compound  space group  theory  remark  formation energy [eV/atom]
ordered Sn0.75Ge0.25Te  R3m, rhombohedral  PBEsol  -  -0.22
MgHfZrAg  P4mm, tetragonal  vdW-DF-C09  doubtful: it includes the strain energy of another functional's geometry  -0.11
Re4CrSi3  I4/mcm  SevenNet-0 (machine-learned potential)  -  -0.20
Ti4CuAl  P4/mmm, tetragonal  AM05  doubtful: it includes the strain energy of another functional's geometry  -0.18
BaFe2Ga5  Immm  HSE06  -  -0.17
Co2NiPd  P4/nmm, tetragonal  LDA  -  0.06
K3Mg2F7  I4/mmm  PET-MAD-S 1.6 (machine-learned potential)  -  -3.50
HfSn4Se10  P-3m1, trigonal  SevenNet-0+D3(BJ) (machine-learned potential)  doubtful: it relaxed to a cell whose proportions differ from the given one's by over 8%  -0.60
CuAsN2  I-42d, tetragonal  PBEsol+D3  -  0.28
Rh2In3  P-3m1, trigonal  optPBE-vdW  doubtful: it includes the strain energy of another functional's geometry  -0.29
Ni4Cu5  I4/mmm, tetragonal  MACE-MPA-0 (machine-learned potential)  -  0.02
ordered Sc0.5Ga0.25Al0.25N  P4mm, tetragonal  r²SCAN  -  -1.46
KAlSe2  C2/c  PBEsol  -  -1.10
TiRuPtAl  I-4m2, tetragonal  PBEsol  -  -0.90
Ca3Sc3Ge2TaO14  P321, trigonal  r²SCAN  -  -3.14
Cu2HgSnSTe3  Cm, monoclinic  r²SCAN  -  -0.23